{"formula": "tetragonal MgZr2As2", "sg": "P4/mbm, No. 127", "case": "scandium atom occupying a zirconium lattice site, 1 in every 12 substituted", "xc": "r2SCAN", "substitution energy [eV]": -0.42}
{"formula": "rhombohedral AgCu (11-20)", "sg": "R-3m, No. 166", "case": "8.3 Å thick film", "xc": "HSE06", "remark": "doubtful", "density of states within about 0.2 eV of the Fermi level [states/eV per atom]": 0.195}
{"formula": "monoclinic Ag2AlTe3", "sg": "Cc, No. 9", "xc": "PET-OMat-S (machine-learned potential)", "lowest optical phonon at the zone centre (negative if imaginary) [cm⁻¹]": 25.84}
{"formula": "monoclinic TiSn3S3Se5", "sg": "Pm, No. 6", "xc": "PET-OMat-S+D3(BJ) (machine-learned potential)", "shear modulus (Hill average) [GPa]": 17.29, "Young's modulus (Hill average) [GPa]": 44.34, "Poisson's ratio (Hill average)": 0.282}
{"formula": "cubic Ba2MgH6", "sg": "Fm-3m, No. 225", "case": "antimony atom occupying a magnesium lattice site, 1 in every 8 substituted", "xc": "PBE0", "calculated widest gap near the Fermi level [eV]": 1.555, "calculated gap between filled and empty levels [eV]": 1.466, "net spin moment of the cell [μB]": 1, "largest spin moment on one atom [μB]": 0.207}
{"formula": "MgHg3Zn2Te6", "sg": "P3m1", "case": "Ga substituting for Hg (site 1 of 3), 1 in 9", "xc": "PET-OMAD-S+D3(BJ) (machine-learned potential)", "substitution energy [eV]": -0.33}
{"formula": "tetragonal Nb2Ga3Al3", "sg": "P-4m2, No. 115", "case": "neutral gallium antisite on the aluminum site (next to 4 Al, 4 Ga and 4 Nb), 32 atoms per supercell", "xc": "HSE06", "calculated gap between filled and empty levels [eV]": 0.000}
{"formula": "hexagonal La3CoAl3Si2 (10-10)", "sg": "P-62m, No. 189", "case": "6.1 Å thick film", "xc": "PET-OMat-S (machine-learned potential)", "surface energy [J/m²]": 0.95}
{"formula": "hexagonal Fe3Sn2Ge", "sg": "P6/mmm, No. 191", "case": "indium atom occupying a germanium lattice site, 1 in every 6 substituted", "xc": "r2SCAN", "remark": "not the ground state", "density of states within about 0.4 eV of the Fermi level [states/eV per atom]": 0.520, "spin polarisation near the Fermi level [%]": -11.74, "largest spin moment on one atom [μB]": 2.574}
{"formula": "monoclinic B2NAs", "sg": "C2, No. 5", "case": "atomically thin sheet, 1 ML", "xc": "LDA", "electron affinity [eV]": 4.25}
{"formula": "Mg4Rh2Ag3", "sg": "P-3m1", "case": "(10-10) surface, 7.7 Å film", "xc": "mBEEF", "calculated band gap [eV]": 0.00}
{"formula": "monoclinic La2FeCoCGe2 (010)", "sg": "Cm, No. 8", "case": "6.0 Å thick film", "xc": "PBEsol", "work function [eV]": 3.53}
{"formula": "cubic YRhZn4", "sg": "F-43m, No. 216", "xc": "EV93", "calculated widest gap near the Fermi level [eV]": 0.351, "calculated gap between filled and empty levels [eV]": 0.351}
{"formula": "PbCd2ZnSe4", "sg": "Cm", "case": "(010) surface, 10.6 Å film", "xc": "HSE06", "surface energy [J/m²]": 0.15}
{"formula": "monoclinic MgZnSiO4", "sg": "P2/m, No. 10", "xc": "WC", "remark": "doubtful: it includes the strain energy of another functional's geometry", "energy of formation [eV per atom]": -2.33}
{"formula": "cubic Ga4AsBi3", "sg": "P-43m, No. 215", "xc": "r2SCAN+SOC", "density of states within about 0.4 eV of the Fermi level [states/eV per atom]": 0.091}
{"formula": "orthorhombic ZrSe2", "sg": "Pca21, No. 29", "xc": "r2SCAN", "lattice constant a [Å]": 6.732, "lattice constant b [Å]": 6.424, "lattice constant c [Å]": 6.483, "density [g/cm³]": 5.903, "mean distance to the nearest neighbour [Å]": 2.656, "mean distance from Zr to its 7 nearest neighbours [Å]": 2.765, "lab value": "ZrSe2 (P-3m1): density = 5.47 g/cm³"}
{"formula": "orthorhombic AgNbSe3", "sg": "Cmcm, No. 63", "xc": "r2SCAN+SOC", "remark": "doubtful: it includes the strain energy of another functional's geometry", "energy of formation [eV per atom]": -0.64}
{"formula": "double perovskite Ba2NiOsO6", "case": "yttrium atom occupying a barium lattice site, 1 in every 8 substituted", "xc": "r2SCAN", "substitution energy [eV]": -1.31}
{"formula": "hexagonal Nb2CuZn3", "sg": "P63/mmc, No. 194", "case": "neutral niobium-site vacancy, 36-atom supercell, elemental reference states", "xc": "r2SCAN", "defect formation energy [eV]": 2.30}
{"formula": "rhombohedral Cs3Rb2AuSb2", "sg": "R-3m, No. 166", "xc": "AM05", "calculated band gap [eV]": 0.86}
{"formula": "hexagonal Na3Ba3PBi2 (10-10)", "sg": "P-62m, No. 189", "case": "7.2 Å thick film", "xc": "HISS", "calculated smallest direct gap [eV]": 0.564}
{"formula": "Nb4AlB", "sg": "P4/mcc", "xc": "r2SCAN", "density of states within about 0.4 eV of the Fermi level [states/eV per atom]": 0.536}
{"formula": "Ti4Nb3Pt2", "case": "thin film exposing the (10-10) face, ca. 8 Å thick, in the ordered crystal's own setting, outermost Pt sites occupied by Ni", "xc": "HSE12s", "calculated band gap [eV]": 0.00}